H hopping along Si⁰-Si²⁺-CH2(for O) at a Si(110)/SiO2 interface, model H (entry 20: Si-Si 2.40 Å, Si-O-Si 129°) was studied in PET-MAD (a learned potential), where its E_final − E_initial for the jump equals 0.720 eV and its diffusion barrier equals 1.70 eV.